Computed values

[r2SCAN] Ga5NiY (space group P4/mmm, tetragonal): Drude plasma frequency = 5.78 eV, Fermi velocity v_F (rms) = 7.79 ×10⁵ m/s, bulk resistivity × electron mean free path = 12.1 ×10⁻¹⁶ Ω m², ω_p,min = 4.46 eV, maximum plasma energy ħω_p = 6.34 eV, product of bulk resistivity and mean free path (ρ_0λ) along the optimal axis = 10.3 ×10⁻¹⁶ Ω m²
[r2SCAN] Pt5GeAs (space group P4/mmm): Drude plasma frequency = 3.69 eV, Fermi velocity v_F (rms) = 3.76 ×10⁵ m/s, bulk resistivity × electron mean free path = 14.9 ×10⁻¹⁶ Ω m², ω_p,min = 3.25 eV, maximum plasma energy ħω_p = 4.45 eV, product of bulk resistivity and mean free path (ρ_0λ) along the optimal axis = 10.6 ×10⁻¹⁶ Ω m²
[r2SCAN] Al2PdV (space group P4/mmm, tetragonal): Drude plasma frequency = 2.93 eV, Fermi velocity v_F (rms) = 3.67 ×10⁵ m/s, bulk resistivity × electron mean free path = 22.7 ×10⁻¹⁶ Ω m², ω_p,min = 2.57 eV, maximum plasma energy ħω_p = 3.55 eV, product of bulk resistivity and mean free path (ρ_0λ) along the optimal axis = 18.1 ×10⁻¹⁶ Ω m²
[r2SCAN] UPaSbN2 (space group I4mm, tetragonal): Drude plasma frequency = 0.45 eV, Fermi velocity v_F (rms) = 1.31 ×10⁵ m/s, bulk resistivity × electron mean free path = 366 ×10⁻¹⁶ Ω m², ω_p,min = 0.24 eV, maximum plasma energy ħω_p = 0.52 eV, product of bulk resistivity and mean free path (ρ_0λ) along the optimal axis = 279 ×10⁻¹⁶ Ω m²
[r2SCAN+rVV10] BaSrIrSi (space group R3m): Drude plasma frequency = 3.48 eV, Fermi velocity v_F (rms) = 4.22 ×10⁵ m/s, bulk resistivity × electron mean free path = 18.4 ×10⁻¹⁶ Ω m², ω_p,min = 1.42 eV, maximum plasma energy ħω_p = 4.15 eV, product of bulk resistivity and mean free path (ρ_0λ) along the optimal axis = 13.3 ×10⁻¹⁶ Ω m²
[r2SCAN] La6Mg2CO (space group Fm-3m): Drude plasma frequency = 3.60 eV, Fermi velocity v_F (rms) = 3.92 ×10⁵ m/s, bulk resistivity × electron mean free path = 15.7 ×10⁻¹⁶ Ω m²
[r2SCAN] PtRh2Ni6La3 (space group R-3m, rhombohedral): Drude plasma frequency = 2.27 eV, Fermi velocity v_F (rms) = 2.18 ×10⁵ m/s, bulk resistivity × electron mean free path = 24.0 ×10⁻¹⁶ Ω m², ω_p,min = 2.23 eV, maximum plasma energy ħω_p = 2.33 eV, product of bulk resistivity and mean free path (ρ_0λ) along the optimal axis = 23.5 ×10⁻¹⁶ Ω m²
[r2SCAN+rVV10] rock-salt lanthanum monotelluride: Drude plasma frequency = 5.08 eV, Fermi velocity v_F (rms) = 6.81 ×10⁵ m/s, bulk resistivity × electron mean free path = 14.0 ×10⁻¹⁶ Ω m²
[r2SCAN] AuMg2 (space group Pnma, orthorhombic): Drude plasma frequency = 6.94 eV, Fermi velocity v_F (rms) = 10.4 ×10⁵ m/s, bulk resistivity × electron mean free path = 11.0 ×10⁻¹⁶ Ω m², ω_p,min = 6.45 eV, maximum plasma energy ħω_p = 7.29 eV, product of bulk resistivity and mean free path (ρ_0λ) along the optimal axis = 10.1 ×10⁻¹⁶ Ω m²
[r2SCAN+rVV10] Bi3In12Sb (space group P4/mmm, tetragonal): Drude plasma frequency = 7.16 eV, Fermi velocity v_F (rms) = 10.6 ×10⁵ m/s, bulk resistivity × electron mean free path = 11.0 ×10⁻¹⁶ Ω m², ω_p,min = 6.37 eV, maximum plasma energy ħω_p = 7.53 eV, product of bulk resistivity and mean free path (ρ_0λ) along the optimal axis = 10.1 ×10⁻¹⁶ Ω m²
[r2SCAN] Ga3Ni4V (space group P4/mmm, tetragonal): Drude plasma frequency = 4.49 eV, Fermi velocity v_F (rms) = 4.13 ×10⁵ m/s, bulk resistivity × electron mean free path = 10.8 ×10⁻¹⁶ Ω m², ω_p,min = 3.45 eV, maximum plasma energy ħω_p = 4.93 eV, product of bulk resistivity and mean free path (ρ_0λ) along the optimal axis = 8.93 ×10⁻¹⁶ Ω m²
[r2SCAN] Co5AuS8 (space group F-43m): Drude plasma frequency = 1.79 eV, Fermi velocity v_F (rms) = 2.57 ×10⁵ m/s, bulk resistivity × electron mean free path = 42.0 ×10⁻¹⁶ Ω m², spin polarization of the current = 100 %
[r2SCAN] IrBa3C4 (space group C2/m, monoclinic): Drude plasma frequency = 2.43 eV, Fermi velocity v_F (rms) = 3.75 ×10⁵ m/s, bulk resistivity × electron mean free path = 33.7 ×10⁻¹⁶ Ω m², ω_p,min = 1.94 eV, maximum plasma energy ħω_p = 2.76 eV, product of bulk resistivity and mean free path (ρ_0λ) along the optimal axis = 26.3 ×10⁻¹⁶ Ω m²
[r2SCAN+rVV10] Ag2Ca5N2 (space group C2/m, monoclinic): Drude plasma frequency = 2.00 eV, Fermi velocity v_F (rms) = 3.87 ×10⁵ m/s, bulk resistivity × electron mean free path = 52.4 ×10⁻¹⁶ Ω m², ω_p,min = 1.65 eV, maximum plasma energy ħω_p = 2.39 eV, product of bulk resistivity and mean free path (ρ_0λ) along the optimal axis = 43.1 ×10⁻¹⁶ Ω m²
[r2SCAN] Cr3N2 (space group C2/m, monoclinic): Drude plasma frequency = 1.89 eV, Fermi velocity v_F (rms) = 1.81 ×10⁵ m/s, bulk resistivity × electron mean free path = 28.6 ×10⁻¹⁶ Ω m², ω_p,min = 0.90 eV, maximum plasma energy ħω_p = 2.80 eV, product of bulk resistivity and mean free path (ρ_0λ) along the optimal axis = 13.3 ×10⁻¹⁶ Ω m²
[r2SCAN] In3CrTi4 (space group P4/mmm, tetragonal): Drude plasma frequency = 3.09 eV, Fermi velocity v_F (rms) = 3.42 ×10⁵ m/s, bulk resistivity × electron mean free path = 18.5 ×10⁻¹⁶ Ω m², ω_p,min = 1.72 eV, maximum plasma energy ħω_p = 3.59 eV, product of bulk resistivity and mean free path (ρ_0λ) along the optimal axis = 14.1 ×10⁻¹⁶ Ω m²